Computed values

According to r2SCAN, a dilute Mo impurity in C40 TiSi2 in P6222, no. 180 has a solution energy of Mo on the Ti site of -1.67 eV, a ΔH_sol(Mo on Ti site) at saturation of -0.26 eV and a change in supercell volume on replacing one titanium atom with molybdenum of -2.9 Å3.